DFT results

| Formula | Symmetry | Case | Method | Remark | Result |
|---|---|---|---|---|---|
| orthorhombic AlAsGaN | P2221, No. 17 | - | LDA | doubtful: it includes the strain energy of another functional's geometry | formation energy -0.50 eV per atom |
| monoclinic Hf10PtSb5 | C2, No. 5 | neutral H(i) center, supercell size: 32 atoms | HISS | - | electronic DOS in a window of about ±0.4 eV centered on the Fermi energy 0.409 states/eV per atom |